crystal & system & theory & remark & binding energy per atom against free atoms (positive if bound) [eV] & energy to split into adsorbed clusters of 2 and 2 atoms [eV] \\
\hline
a 4-atom In cluster on α-cristobalite SiO2(101) with 2.4 OSiMe3 and 2.4 OH per nm² & lowest form found, unreacted with the surface & HSE06+D3(BJ)//r2SCAN+rVV10 & the same calculation in r2SCAN+rVV10 missed its lab check; may include a change of the surface itself; an atom lies within the surface & 1.47 & 1.37 \\